Simulation summary

Crystal  System  Functional  Remark  Result
ligand exchange reaction [In(H$_{2}$O)$_{6}$]³⁺ + C$_{7}$H$_{5}$N$_{2}$⁻ → [In(C$_{7}$H$_{6}$N$_{2}$)(OH)(H$_{2}$O)$_{4}$]²⁺ + H$_{2}$O in water  ligand, in any protonation state: benzimidazole  ωB97M-V/C-PCM//B3LYP-D4 with no outer waters  the same calculation in ωB97M-V/SMD missed its lab check  log10 of the complex formation constant at 25 °C 30.6
pristine TiN(100)  reaction MoCp2H2 → MoH2(C5H5)* + C5H5* (MoCp2H2 = bis(cyclopentadienyl)dihydridomolybdenum), 1.16 nm² surface unit cell  rev-vdW-DF2//r2SCAN+rVV10  r2SCAN+rVV10 missed its lab check on barriers; a higher saddle may lie on the way; crowded by its periodic images; the adsorbed molecule has a nearly broken bond  E$_{TS}$ − E$_{IS}$, with the adsorbed state as initial state (IS) 0.12 eV